HSE06 ΔSCF on r2SCAN+rVV10 geometries run on amorphous HfO2 surface with OH at an areal density of 6.7 nm⁻², surface O atom (bonded to 2 H and Hf; donating 2 H bonds to O; 2.9 Å below the adsorbate-free surface's top heavy atom) beside reacted BuPO3H2 (split into C4H10O3P (on Hf) and H (on O)), coverage 0.42 per nm² (remark: its lab check passed, but had no case like this; one small patch, and a learned potential made the glass; other products may be lower) finished: binding energy E_b of the oxygen 1s level with respect to the vacuum level of the surface without adsorbates (calibrated to one measured line) = 536.89 eV, XPS chemical shift of O 1s from the substrate component = 2.55 eV
PBEsol ΔSCF on r2SCAN+rVV10 geometries run on α-cristobalite SiO2(101) with 4.9 Q³ silanols/nm², O atom (in F4HO2W; bonded to O and W) of the adsorbed product of the step O-WF5* + H2O2 → O-WF4(OOH)* + HF (earlier: WF6 binds at O-H and loses F as HF), coverage 0.61 per nm² (remark: its lab check passed, but had no case like this; the product may have lower forms; less sure, as electrons probably drifted into a level that the hole pulls down) finished: binding energy E_b of the oxygen 1s level with respect to the vacuum level of the surface without adsorbates (calibrated to one measured line) = 539.52 eV, XPS chemical shift of O 1s from the substrate component = 1.58 eV
HSE06 ΔSCF on r2SCAN+rVV10 geometries run on hydroxylated monoclinic ZrO2(-111) surface (4.5 bridging OH/nm²), surface O atom (bonded to 3 Zr, and to S of the adsorbate; 0.7 Å below the adsorbate-free surface's top heavy atom) beside reacted SOCl2 (split into OS (on O and Zr), HCl (with H from the slab, on Zr) and Cl (on Zr)), coverage 0.75 per nm² (remark: its lab check passed, but had no case like this; other products may be lower) finished: binding energy E_b of the oxygen 1s level with respect to the vacuum level of the surface without adsorbates (calibrated to one measured line) = 536.72 eV, XPS chemical shift of O 1s from the substrate component = 2.09 eV
PBEsol ΔSCF on r2SCAN+rVV10 geometries run on clean (1-102)-oriented α-Al2O3 surface, surface O atom (bonded to H and 3 Al; donating an H bond to Br; 0.1 Å above the adsorbate-free surface's top heavy atom) beside reacted HBr (split into Br (on Al) and H (on O)), coverage 0.82 per nm² (remark: its lab check passed, but had no case like this; other products may be lower) finished: binding energy E_b of the oxygen 1s level with respect to the vacuum level of the surface without adsorbates (calibrated to one measured line) = 537.70 eV, XPS chemical shift of O 1s from the substrate component = 1.58 eV
r2SCAN ΔSCF on r2SCAN+rVV10 geometries run on ZnO(10-10) (wurtzite), hydroxylated, with 3.0 terminal OH/nm², 3.0 bridging OH/nm² and 3.0 H2O/nm², surface O atom (bonded to H and Zn, and to Hf of the adsorbate; donating an H bond to O; level with the adsorbate-free surface's top heavy atom) beside reacted Hf(NMe2)4 (turned into C8H25HfN4 (with H from the slab, on O)), coverage 0.75 per nm² (remark: its lab check passed, but had no case like this; other products may be lower) finished: binding energy E_b of the oxygen 1s level with respect to the vacuum level of the surface without adsorbates (calibrated to one measured line) = 535.95 eV, XPS chemical shift of O 1s from the substrate component = 1.00 eV, initial-state O 1s chemical shift referenced to the substrate signal = 0.20 eV, core-hole screening contribution to the O 1s BE shift relative to the substrate signal = 0.80 eV